{"formula": "ScCuSe2", "sg": "P3m1", "case": "(11-20) surface, 15.5 Å film", "xc": "HSE06", "specific surface energy [J/m²]": 0.5}
{"formula": "AlHg₂AgS₄(100)", "sg": "I4̄2m, tetragonal", "case": "11.5 Å film", "xc": "HSE06", "specific surface energy [J/m²]": 0.3}
{"formula": "Zr4PtCu", "sg": "P4/mmm", "case": "(110) surface, 7.0 Å film", "xc": "HSE06", "remark": "doubtful: it includes the strain energy of another functional's geometry", "specific surface energy [J/m²]": 1.8}
{"formula": "Hf5Zn3", "sg": "P4/mmm", "case": "(110) surface, 6.8 Å film", "xc": "r²SCAN", "specific surface energy [J/m²]": 2.0}
{"formula": "InScLa₂O₆(010)", "sg": "P2₁/c, monoclinic", "case": "11.3 Å film", "xc": "MS1", "remark": "doubtful: it includes the strain energy of another functional's geometry", "specific surface energy [J/m²]": 1.1}
{"formula": "Ag₂SiSe₃(100)", "sg": "Cmc2₁, orthorhombic", "case": "6.0 Å film", "xc": "r²SCAN", "specific surface energy [J/m²]": 0.2}
{"formula": "SrCu2In5", "sg": "C2/m", "case": "(001) surface, 8.1 Å film", "xc": "r²SCAN", "specific surface energy [J/m²]": 0.7}
{"formula": "Ir2Co", "sg": "C2/m", "case": "(100) surface, 9.3 Å film", "xc": "r²SCAN+rVV10", "remark": "doubtful: it includes the strain energy of another functional's geometry", "specific surface energy [J/m²]": 3.4}
{"formula": "UK₂O₄(001)", "sg": "I4/mmm, tetragonal", "case": "13.2 Å film", "xc": "r²SCAN", "specific surface energy [J/m²]": 0.2}
{"formula": "La2IrRhB2N2", "sg": "P-4m2", "case": "(001) surface, 22.5 Å film", "xc": "rev-vdW-DF2", "remark": "doubtful: it includes the strain energy of another functional's geometry", "specific surface energy [J/m²]": 1.2}
{"formula": "PdAuIn2", "sg": "Fm-3m", "case": "(110) surface, 7.0 Å film", "xc": "TM", "remark": "doubtful: it includes the strain energy of another functional's geometry", "specific surface energy [J/m²]": 0.9}
{"formula": "InGeO₃(101̄0)", "sg": "P3̄1m, trigonal", "case": "4.6 Å film", "xc": "LDA", "remark": "doubtful: it includes the strain energy of another functional's geometry", "specific surface energy [J/m²]": 1.3}
{"formula": "AlPd₂Pt(101)", "sg": "I4/mcm, tetragonal", "case": "6.7 Å film", "xc": "LDA", "remark": "doubtful: it includes the strain energy of another functional's geometry", "specific surface energy [J/m²]": 2.1}
{"formula": "Ga₂Zn₃Ag₂(100)", "sg": "C2/m, monoclinic", "case": "4.3 Å film", "xc": "PET-OMat-S (machine-learned potential)", "specific surface energy [J/m²]": 0.7}
{"formula": "CuAgCs₂O₄(010)", "sg": "Amm2, orthorhombic", "case": "13.0 Å film", "xc": "HISS", "remark": "doubtful: it includes the strain energy of another functional's geometry", "specific surface energy [J/m²]": 0.2}
{"formula": "CuPt₂(0001)", "sg": "P6₃/mmc, hexagonal", "case": "6.6 Å film", "xc": "MEAM (force field)", "specific surface energy [J/m²]": 1.3}
{"formula": "TiNi2Cu", "sg": "P4/mmm", "case": "(110) surface, 4.3 Å film", "xc": "r²SCAN+rVV10", "specific surface energy [J/m²]": 2.1}
{"formula": "chalcopyrite GaCuSe₂(110)", "case": "4.0 Å film", "xc": "LDA", "remark": "doubtful: it includes the strain energy of another functional's geometry", "specific surface energy [J/m²]": 0.6}
{"formula": "HPbOI", "sg": "Pnma", "case": "(010) surface, 10.4 Å film", "xc": "SevenNet-0 (machine-learned potential)", "specific surface energy [J/m²]": 0.2}
{"formula": "Sc₆Se₂S₃(010)", "sg": "C2/m, monoclinic", "case": "11.0 Å film", "xc": "LDA", "remark": "doubtful: it includes the strain energy of another functional's geometry", "specific surface energy [J/m²]": 1.3}
{"formula": "Ga₂Zn₇Sc₃(100)", "sg": "C2/m, monoclinic", "case": "4.2 Å film", "xc": "LDA", "remark": "doubtful: it includes the strain energy of another functional's geometry", "specific surface energy [J/m²]": 1.6}
{"formula": "Mn₂WTa₃(101)", "sg": "P4/mmm, tetragonal", "case": "11.7 Å film", "xc": "PBEsol", "specific surface energy [J/m²]": 3.5}
{"formula": "Zn₅ZrMg₄(110)", "sg": "P4/mmm, tetragonal", "case": "9.1 Å film", "xc": "PBEsol", "specific surface energy [J/m²]": 1.0}
{"formula": "In₂ZnGeN₄(100)", "sg": "I4̄2m, tetragonal", "case": "11.9 Å film", "xc": "LDA", "remark": "doubtful: it includes the strain energy of another functional's geometry", "specific surface energy [J/m²]": 2.6}
{"formula": "Cu2CdGeS3Te", "sg": "Cm", "case": "(010) surface, 7.9 Å film", "xc": "r²SCAN+SOC", "remark": "doubtful: it includes the strain energy of another functional's geometry", "specific surface energy [J/m²]": 0.5}
{"formula": "InAuCa(100)", "sg": "Pnma, orthorhombic", "case": "7.3 Å film", "xc": "r²SCAN+D4", "specific surface energy [J/m²]": 1.0}
{"formula": "Ga₂Au₂MgSr(101̄0)", "sg": "P3̄m1, trigonal", "case": "3.9 Å film", "xc": "HSE06", "remark": "doubtful: it includes the strain energy of another functional's geometry", "specific surface energy [J/m²]": 1.0}
{"formula": "Cd₅S₃SeTe(010)", "sg": "Imm2, orthorhombic", "case": "6.4 Å film", "xc": "HSE06", "specific surface energy [J/m²]": 0.4}
{"formula": "SrGa6", "sg": "P4/nbm", "case": "(101) surface, 11.9 Å film", "xc": "HSE06", "remark": "doubtful: it includes the strain energy of another functional's geometry", "specific surface energy [J/m²]": 0.7}
{"formula": "NiCo₂Fe₃(110)", "sg": "P4mm, tetragonal", "case": "5.2 Å film", "xc": "HISS", "remark": "doubtful: it includes the strain energy of another functional's geometry", "specific surface energy [J/m²]": 1.3}
{"formula": "Hf2CrN3", "sg": "Immm", "case": "(001) surface, 18.4 Å film", "xc": "r²SCAN+rVV10", "remark": "doubtful: it includes the strain energy of another functional's geometry", "specific surface energy [J/m²]": 3.1}
{"formula": "CuMo₄Nb₅(101)", "sg": "P4/mmm, tetragonal", "case": "9.4 Å film", "xc": "LDA", "remark": "doubtful: it includes the strain energy of another functional's geometry", "specific surface energy [J/m²]": 3.4}